HSEsol predicts that cubic AgRh7 in Fm-3m (-1.2% equibiaxial strain in (001)) has a theoretical electronic band gap of 0.00 eV.
DD-r²SCANH gives monoclinic F in P21/c a theoretical electronic band gap of 11.42 eV.
WC predicts that cubic NiSi2 in Fm-3m has a theoretical electronic band gap of 0.00 eV.
rVV10 gives orthorhombic SnCdSSe in Pmm2 (external pressure of 4 GPa) a theoretical electronic band gap of 0.00 eV.
r²SCANh gives monoclinic H3PS4 in Cm a theoretical electronic band gap of 3.74 eV.
GW (G0W0 from PBEsol) gives triclinic AgCuP2O4 in P1 a theoretical electronic band gap of 4.08 eV.
r²SCAN gives Y2GeC in P63/mmc a theoretical electronic band gap of 0.00 eV.
HSE gives trigonal Si9C7 in P3m1 a theoretical electronic band gap of 0.00 eV.
r²SCAN gives monoclinic NbTaO5 in Pm (external pressure of 5 GPa) a theoretical electronic band gap of 2.39 eV.
HSE gives Na3VTe4 in I-43m a theoretical electronic band gap of 0.88 eV.
HSE predicts that trigonal Fe2Si in P-3m1 (+1% biaxial strain parallel to (0001), zero out-of-plane strain) has a theoretical electronic band gap of 0.00 eV.
GGA-PBEsol predicts that orthorhombic UCaSi4 in Pmma (remark: not the ground state) has a theoretical electronic band gap of 0.00 eV.
PBEsol+DMFT gives trigonal Ni3Pd3Co4 in P3m1 (+1% uniaxial deformation along [11-20]) a theoretical electronic band gap of 0.00 eV.
LDA gives rhombohedral TaSnTiS6 in R3 (+1.6% equibiaxial strain in (0001)) a theoretical electronic band gap of 0.00 eV.
rev-vdW-DF2 predicts that trigonal MoNbTe4 in P-3m1 (-1% equibiaxial strain in (0001)) has a theoretical electronic band gap of 0.00 eV.
SOGGA gives TiAlSe3 in Pnma a theoretical electronic band gap of 0.00 eV.
GGA-PBEsol gives rhombohedral VBiCl6 in R-3 (+2% strain along [0001], no Poisson relaxation) a theoretical electronic band gap of 0.00 eV.
HSE gives tetragonal NiV8 in I4/mmm a theoretical electronic band gap of 0.00 eV.
GGA-PBEsol predicts that cubic CdIr2Sc in Fm-3m (constrained to the ScIr2In lattice) has a theoretical electronic band gap of 0.00 eV.
r²SCAN+D3(BJ) gives triclinic C32H34N2O2S2 in P-1 (external pressure of 3 GPa) a theoretical electronic band gap of 0.78 eV.
HSE gives trigonal Sc2Pb2S3Po2 in P-3m1 a theoretical electronic band gap of 0.00 eV.
GGA-PBEsol predicts that tetragonal ZnW8 in I4/mmm has a theoretical electronic band gap of 0.00 eV.
LDA gives TiRu2Ni in P4/mmm (on the lattice of WRu2Ni) a theoretical electronic band gap of 0.00 eV.
PBEsol+DMFT gives A15 AuV3 (+1% uniaxial deformation along [110]) a theoretical electronic band gap of 0.00 eV. As measured, unstrained AuV3 (A15, Pm-3n) has a band gap of 0 eV (a metal, no gap).
LDA (VWN) gives cubic GaV3C in Pm-3m (constrained to the Ti3GaC lattice) a theoretical electronic band gap of 0.00 eV.
r²SCAN+rVV10 predicts that monoclinic NiPt2Ir3 in C2/m has a theoretical electronic band gap of 0.00 eV.
r²SCAN+rVV10 predicts that orthorhombic ordered Zr0.5Ti0.5Te2 in Cmc21 (external pressure of 1.5 GPa) (remark: doubtful: the gap is so narrow that the bands may be crossed or inverted) has a theoretical electronic band gap of 0.05 eV.
HSE predicts that rhombohedral Mg3Sn2S4Se in R3m has a theoretical electronic band gap of 0.73 eV.
HSE gives orthorhombic Ru6TiSi5 in Cmmm (+1% strain along [010], no Poisson relaxation) a theoretical electronic band gap of 0.00 eV.
GGA-PBEsol gives tetragonal PdNbNO in P4/nmm (constrained to the NbNiNO lattice) a theoretical electronic band gap of 0.00 eV.
GGA-PBEsol predicts that hexagonal SnGaCa in P63/mmc (external pressure of 1 GPa) has a theoretical electronic band gap of 0.00 eV.
HSE gives triclinic AlCd2AgSe4 in P1 (58% unlike-species pairs, P1 ordering) a theoretical electronic band gap of 1.05 eV.